Calculated properties

Compound & Symmetry & Functional & ε$_∞$ (r2SCAN) \\
\hline
Ta2NbCl7 & I4/mmm & r²SCAN & 4.79 \\
CdI & C2/m & r²SCAN & 5.82 \\
KBiO$_2$ & C2/c, no. 15 & r²SCAN & 4.08 \\
CaAl$_2$ThO$_6$ & R32, no. 155 & r²SCAN & 4.10 \\